Li2AgAuP4 in P1, 1 + 1 superlattice by CAM-B3LYP (remark: doubtful: the step to a band edge, which was taken from another method's bands, may not hold here) → computed bandgap energy 2.95 eV
Zr₂PtCo₃Si₂Ge₂ in #25, 1 + 1 superlattice by HISS → computed bandgap energy 0.00 eV
Sr₂LiCuP₂ in #25, 1 + 1 superlattice by r2SCAN → mean Li–neighbor distance (3 nearest neighbors) 2.438 angstrom
NaLiPbGeCl6 in R3 by PBEsol+D3(BJ) (remark: doubtful: it includes the strain energy of another functional's geometry) → ΔE_f -1.38 eV atom⁻¹
Ag₂AlGaO₄ in #164, 3 + 3 superlattice by PBEsol → computed bandgap energy 0.87 eV
Ta₃W₃Au₂ in #148, 2 + 2 superlattice by PBEsol → bulk modulus B 248 GPa
BaCuSb in #194 by WC → ΔE_f -0.71 eV atom⁻¹
Hf₂TaNbSi₂ in #28, 1 + 1 superlattice by HSE06 (remark: doubtful: it includes the strain energy of another functional's geometry) → ΔE_f -0.74 eV atom⁻¹